Computed values

* tetragonal AuInI$_{4}$ (I$\bar{4}$): the RPA on a reaction (on r2SCAN's orbitals) ΔE (RPA) for loss of iodine as the elemental solid -0.14 eV per I atom